r2SCAN+rVV10 run on Cs2GeBr2Cl4 (I4/mmm, #139) finished: field gradient Vzz (Cl) = 19.9 ×10²¹ V/m², field gradient's asymmetry (Cl) = 0.03, quadrupole coupling size (Cl) = 39.3 MHz, highest NQR line (Cl) = 19.6 MHz